Computed values

When orthorhombic lithium alanate (LiAlH₄) (space group Cmmm) is calculated with DFT (r2SCAN), the magnetic moment per atom is 0.00 μB/atom.
We ran r2SCAN+U on orthorhombic OsFeCa₂O₆ (space group Cmc2₁) and found that its magnetic moment per atom is 0.00 μB/atom.
When PdGe2O6 (space group P-31m) is calculated with hybrid DFT (HSE06), the magnetic moment per atom is 0.00 μB/atom.
We ran hybrid DFT (HSE06) on hexagonal GaZn₂O₂N (space group P6₃mc) and found that its magnetic moment per atom is 0.00 μB/atom.
We ran DFT (r2SCAN) on monoclinic yttrium oxide fluoride (YOF) (space group P2/c) and found that its magnetic moment per atom is 0.00 μB/atom.
When cubic Ga₂HgO₄ (space group Fd3̄m) is calculated with DFT (r2SCAN), the magnetic moment per atom is 0.00 μB/atom.
When orthorhombic Pt₃FeO₆ (space group Cmmm) is calculated with r2SCAN+U, the magnetic moment per atom is 0.00 μB/atom.
We ran hybrid DFT (HSE06) on orthorhombic GaZnGeN₃ (space group C222₁) and found that its magnetic moment per atom is 0.00 μB/atom.